Simulation summary

With revTPSS, we obtain for Sn2TiNbO6 (P4/mmm) (remark: doubtful: it includes the strain energy of another functional's geometry) a ΔHf of -2.0 eV/atom.
With PBE, we obtain for SnSi2 (Fm-3m) a mean atomic volume of 23 Å^3/atom.
With PBEsol, we obtain for Co2PdNi2 (R-3m) (external pressure of 20 GPa) a net magnetic moment μ of 1.0 μB per atom.
Calculations on ScAl5N6 (R3) with SevenNet-l3i5 (machine-learned potential) yield a softest optical mode frequency at q = 0 (negative if unstable) of 182.8 1/cm.